Simulation summary

Within PBEsol+DMFT, NbAlC (110) (P4/nmm) (film 4.4 angstroms in thickness) is found to have a largest lasting moment of a d shell in the paramagnet of 0.094 μB, a largest instantaneous moment of a d shell of 1.688 μB and a mass enhancement of the quasiparticles of 1.060.
Within PBEsol+DMFT, Co5In2Ni (Cm) is found to have a largest lasting moment of a d shell in the paramagnet of 1.177 μB, a largest instantaneous moment of a d shell of 1.741 μB and a mass enhancement of the quasiparticles of 2.689.
A thin (10-10)-oriented layer of WRu5 (thickness ≈ 8 Å, indexed as {11-20} in the underlying hexagonal cell, Cu substituted for the outermost Ru) was studied in PBEsol+DMFT, where its largest lasting moment of a d shell in the paramagnet equals 0.118 μB, its largest instantaneous moment of a d shell equals 1.558 μB and its mass enhancement of the quasiparticles equals 1.113.
Ta2FeB2 (P4/mbm) was studied in PBEsol+DMFT, where its largest lasting moment of a d shell in the paramagnet equals 1.402 μB and its largest instantaneous moment of a d shell equals 2.068 μB.
Mg2Rh (I4/mmm) was studied in PBEsol+DMFT, where its largest lasting moment of a d shell in the paramagnet equals 0.020 μB, its largest instantaneous moment of a d shell equals 0.929 μB and its mass enhancement of the quasiparticles equals 1.039.
La substituting for Ba (9-fold site) in Ba3MnSb2O6 (P-3) (1 in 9) was studied in PBEsol+DMFT, where its largest lasting moment of a d shell in the paramagnet equals 4.757 μB and its largest instantaneous moment of a d shell equals 4.783 μB.
Within PBEsol+DMFT, a neutral zirconium-on-platinum antisite defect (site 1 of 4) in Zr2MnPt9 (P4/mmm) (24-atom host supercell) is found to have a largest lasting moment of a d shell in the paramagnet of 3.908 μB and a largest instantaneous moment of a d shell of 4.008 μB.
Within PBEsol+DMFT, the (010) surface of FeCo2B (Pnma) (9.8 Å film) is found to have a largest lasting moment of a d shell in the paramagnet of 1.874 μB and a largest instantaneous moment of a d shell of 2.380 μB.
Within PBEsol+DMFT, LaCoGeN (P4/nmm) is found to have a largest lasting moment of a d shell in the paramagnet of 0.159 μB and a largest instantaneous moment of a d shell of 1.400 μB.
Nickel substituting for iron in tavorite-type FeSO4F (C2/c) (1 in every 4 substituted) was studied in PBEsol+DMFT (remark: not the ground state), where its largest lasting moment of a d shell in the paramagnet equals 4.734 μB and its largest instantaneous moment of a d shell equals 4.759 μB.
Within PBEsol+DMFT, Ir2NiO6 (P4_2/mnm) is found to have a largest lasting moment of a d shell in the paramagnet of 1.210 μB, a largest instantaneous moment of a d shell of 1.583 μB and a mass enhancement of the quasiparticles of 2.267.
FePdPt3 (Cm) was studied in PBEsol+DMFT, where its largest lasting moment of a d shell in the paramagnet equals 2.863 μB and its largest instantaneous moment of a d shell equals 3.010 μB.
Within PBEsol+DMFT, VGeSb (100) (P4/nmm) (film 5.4 angstroms in thickness) is found to have a largest lasting moment of a d shell in the paramagnet of 2.021 μB and a largest instantaneous moment of a d shell of 2.671 μB.
Within PBEsol+DMFT, Pt2NiSi4 (R-3m) is found to have a largest lasting moment of a d shell in the paramagnet of 0.036 μB, a largest instantaneous moment of a d shell of 0.976 μB and a mass enhancement of the quasiparticles of 1.037.
The (100) surface of Co2Al (Cmmm) (8.0 Å film) was studied in PBEsol+DMFT, where its largest lasting moment of a d shell in the paramagnet equals 1.362 μB, its largest instantaneous moment of a d shell equals 1.788 μB and its mass enhancement of the quasiparticles equals 2.951.
Within PBEsol+DMFT, Pt5Ni4Cu (110) (P4/mmm) (film 3.8 angstroms in thickness) is found to have a largest lasting moment of a d shell in the paramagnet of 0.636 μB, a largest instantaneous moment of a d shell of 1.081 μB and a mass enhancement of the quasiparticles of 1.934.